DFT results

Compound, System, Functional, Remark, C_Q(¹⁷O) [MHz]
amorphous InGaZnO4, "O atom (bonded to 2 In and 2 Ga; to 2 Ga and 1 Zn without the defect; 1.70 Å from the defect) at an O vacancy holding one H (charge -1; as H on metal; the missing O was bonded to 2 Ga and 1 Zn; nearest metals In at 2.0 Å, In at 2.1 Å, In at 2.4 Å, Ga at 2.8 Å and Ga at 3.5 Å)", LAK on r2SCAN geometries, "such values missed their lab check; a learned potential made the glass; it may ionize in a larger cell; metals trap two of the electrons, and in HSE06 such forms are almost never as stable as charge +1", 1.92